DFT results

[r²SCAN] Pb2CdS3 [Immm], (100) surface, film 4.0 angstroms in thickness: surface energy = 0.25 J/m^2
[HSE] CdZn2O3 [I-4m2], (100) surface, film 9.9 angstroms in thickness: surface energy = 0.89 J/m^2